First-principles data

* atomic N adsorbed on Ir(111), with a quarter layer of O in fcc hollows (2×2), surface coverage 0.98 /nm²: r²SCAN+rVV10 shortest N(adsorbate)-Ir(surface) bond length 1.92 angstrom